Calculated properties

At the HSE06+D3 level, KBaBi in Pnma shows a theoretical least direct gap of 1.03 eV and a density of 5.38 g/cm³.